crystal	space group	theory	formation energy [eV/atom]
NbFe3	Pm-3m	MACE-MPA-0 (machine-learned potential)	0.03
CoNiCu5	Cm	PET-OMat-S (machine-learned potential)	0.08